Calculated properties

gas-phase dissociative electron attachment e⁻ + AlCl2(StBu) → AlCl2⁻ + StBu / ωB97M-V//ωB97X-D3(BJ) (remark: not checked against measurements) / reaction threshold energy from thermochemistry at 0 K 1.47 eV